Calculated properties

Q: What does rVV10 give for ZrPt2S2Se4 (Cm)?
A: The compression modulus is 41 GPa.